Compound & Case & Theory & Remark & Result \\
\hline
gas-phase reaction SnH3(NiPr2) → SnH2 + HNiPr2 & - & PBE0-D3(BJ) & not checked against measurements & ΔH‡ (298 K), one step 170.2 kJ/mol; entropy of activation at 298 K and 1 bar (one step) 0 J/(mol K) \\
gas-phase protolysis Mo(CH2CHCH2)Cp(CO)2 + HCOOH → Mo(HCOO)Cp(CO)2 + CH3CHCH2 & - & ωB97M-V//ωB97X-D3(BJ) & this method missed its lab check on activation energies; a lower saddle may exist & activation enthalpy ΔH‡ at 298 K for the singlet pathway from isolated reactants 111.5 kJ/mol \\
gas-phase reaction MoCp2H2 + H2 → MoCpH3 + CpH & - & r²SCAN-D4//PBE0-D3(BJ) & not checked against measurements; the saddle lies below the separated products; the products need a change of spin; oxidative addition wasn't searched & single-step enthalpy barrier at 298 K from separated reactants 202.6 kJ/mol \\
gas-phase reaction Hacac → CH3CCC(CH3)O + H2O & Hacac: acetylacetone (enol) & r²SCAN-D4//PBE0-D3(BJ) & the same calculation in ωB97M-V missed its lab check on main-group barriers & enthalpy of activation at 298 K for a single step 370.3 kJ/mol \\
the gas-phase reaction GeMe3(nPr) → GeHMe3 + propene & - & r²SCAN-D4//PBE0-D3(BJ) & not checked against measurements & ΔH‡ (298 K), one step 353.4 kJ/mol \\
gas-phase reaction PH2(iPr) → PH3 + propene & - & PBE0-D3(BJ) & not checked against measurements & ΔH‡ (298 K), one step 271.3 kJ/mol; entropy of activation at 298 K and 1 bar (one step) 3 J/(mol K) \\
the gas-phase reaction GaMe2(NiPr2) → GaMe2(NHiPr) + propene & - & PBE0-D3(BJ) & not checked against measurements & ΔH‡ (298 K), one step 264.7 kJ/mol; entropy of activation at 298 K and 1 bar (one step) 2 J/(mol K) \\
gas-phase reaction AlCl2(NHiPr) → AlCl2(NH2) + propene & - & ωB97M(2)//PBE0-D3(BJ) & not checked against measurements & ΔH‡ (298 K), one step 319.7 kJ/mol \\
gas-phase oxidative addition CoCp(CO) + NH3 → CoH(NH2)Cp(CO) & - & r²SCAN-D4//ωB97X-D3(BJ) & the same calculation in ωB97M-V missed its lab check on activation energies & activation enthalpy ΔH‡ at 298 K for the singlet pathway from isolated reactants 45.3 kJ/mol \\
vapor-phase conversion of RhCl(PF3) into RhH(NH2)Cl(PF3) via NH3 oxidative addition & - & ωB97M-V//ωB97X-D3(BJ) & this method missed its lab check on activation energies & enthalpy of activation at 298 K (triplet pathway, from separated reactants) 106.6 kJ/mol \\
the gas-phase reaction Al(CH3CH(CH3)O)(CH3)2 + SiF(OH)(OSiH3)2 → Al(OSiF(OSiH3)2)(CH3CH(CH3)O)(CH3) + CH4 & second reactant: a molecular model of a silanol beside a fluoride; surface modeled: silica & r²SCAN-D4//ωB97X-D3(BJ) & not checked against measurements & activation enthalpy ΔH‡ at 298 K for the singlet pathway from isolated reactants -52.7 kJ/mol \\
vapor-phase conversion of Pt(CH2CHCH2)2 into PtH(CH2CHCH2)2(NH2) via NH3 oxidative addition & - & PBE0-D3(BJ)//ωB97X-D3(BJ) & the same calculation in ωB97M-V missed its lab check on activation energies & activation enthalpy ΔH‡ at 298 K for the singlet pathway from isolated reactants 171.6 kJ/mol \\
gas-phase reaction SiH3(CH2tBu) → SiH2 + neopentane & - & r²SCAN-D4//PBE0-D3(BJ) & the same calculation in ωB97M-V missed its lab check & ΔH‡ (298 K), one step 267.7 kJ/mol \\
the gas-phase reaction Y(OMe)3 + H2O → Y(OH)(OMe)2 + MeOH & - & PBE0-D3(BJ) & not checked against measurements; the saddle lies below the separated products; the reactants first form a complex; the barrier from the reactants' complex may be much higher & single-step enthalpy barrier at 298 K from separated reactants -79.2 kJ/mol; entropic term ΔS‡ of the one-step barrier at 298 K and 1 bar, measured from separated reactants -161 J/(mol K) \\
gas-phase formation of Al(C2H5)2(SiH3) and C2H6 from Al(C2H5)3 and SiH4 by silylation & - & CCSD(T)//ωB97X-D3(BJ) & not checked against measurements & activation enthalpy ΔH‡ at 298 K for the singlet pathway from isolated reactants 122.2 kJ/mol \\
the gas-phase reaction ZrCl3(NHtBu) → ZrCl3(NH2) + Me2C=CH2 & - & CCSD(T)//PBE0-D3(BJ) & not checked against measurements & ΔH‡ (298 K), one step 265.6 kJ/mol \\
the gas-phase reaction GaH2Br → GaH + HBr & - & ωB97M-V//PBE0-D3(BJ) & not checked against measurements & ΔH‡ (298 K), one step 215.7 kJ/mol; G_TS − G_reactants at 298 K and 1 bar, single step 213 kJ/mol; G_TS − G_reactants at 500 K and 1 bar, single step 211 kJ/mol; G_TS − G_reactants at 700 K and 1 bar, single step 209 kJ/mol \\
gas-phase abstraction reaction of Cl atoms with Al(CH3)2Cl to give Al(CH2)(CH3)Cl and HCl & - & PW6B95-D3(BJ)//ωB97X-D3(BJ) & the same calculation in ωB97M-V missed its lab check on activation energies; the saddle lies below the separated products & enthalpy of activation at 298 K (doublet pathway, from separated reactants) -37.5 kJ/mol \\
gas-phase reaction SiMe3(NC4H8) + HF → SiMe3F + pyrrolidine & NC4H8: pyrrolidino & CCSD(T)//PBE0-D3(BJ) & not checked against measurements; the barrier from the reactants' complex may be much higher & single-step enthalpy barrier at 298 K from separated reactants 15.8 kJ/mol \\
gas-phase reaction Mo(NMe2)4 + NH3 → Mo(NH2)(NMe2)3 + HNMe2 & - & ωB97M(2)//PBE0-D3(BJ) & not checked against measurements; the barrier from the reactants' complex may be much higher & single-step enthalpy barrier at 298 K from separated reactants 47.8 kJ/mol \\
gas-phase reaction WF6 + SiH(OSiH3)3 → W(Si(OSiH3)3)F5 + HF & second reactant: a molecular model of a hydride; surface modeled: silica & ωB97M-V//ωB97X-D3(BJ) & not checked against measurements & activation enthalpy ΔH‡ at 298 K for the singlet pathway from isolated reactants 210.3 kJ/mol \\
the gas-phase reaction SnH3(NEt2) → SnH3(NHEt) + C2H4 & - & PBE0-D3(BJ) & not checked against measurements & ΔH‡ (298 K), one step 250.6 kJ/mol; entropy of activation at 298 K and 1 bar (one step) 0 J/(mol K) \\
gas-phase protolytic ligand exchange between TiF4 and HN(CH3)2 forming Ti(N(CH3)2)F3 and HF & - & CCSD(T)//ωB97X-D3(BJ) & the same calculation in ωB97M-V missed its lab check on activation energies; the saddle lies below the separated products; its basis overbinds saddles with such heavy atoms, so the barrier is probably too low & activation enthalpy ΔH‡ at 298 K for the singlet pathway from isolated reactants 48.0 kJ/mol \\
the gas-phase reaction Ti(NMe2)4 → TiH(NMe2)3 + MeN=CH2 & - & CCSD(T)//PBE0-D3(BJ) & not checked against measurements & ΔH‡ (298 K), one step 194.8 kJ/mol \\